| formula | symmetry | case | method | remark | result |
|---|---|---|---|---|---|
| In2AlGa3As6 | C2 | - | HSE03 | doubtful: it includes the strain energy of another functional's geometry | InGa₂As₃–InAl₂As₃ mixing energy (I4̄m2 endmembers as reference) 1.169 meV/atom |
| CoNi3Si8 | C2/m | Zn substituting for Ni (site 2 of 2), 1 in 9 | LDA | - | ΔE_sub 3.22 eV |
| Sn2Ge5Si | R3m | neutral Ge-on-Sn antisite (next to 1 Ge and 3 Sn), 32-atom cell | PBEsol | - | average outward breathing displacement of the defect's nearest neighbours -0.127 angstrom; maximum displacement of a host atom from its unrelaxed position 0.162 angstrom |
| copper (Cu) | - | - | r²SCAN | - | density of states N(E) averaged over approximately EF ± 0.2 eV 0.282 states/eV per atom; mean Fermi velocity ⟨vF⟩ 11.54 10⁵ m/s |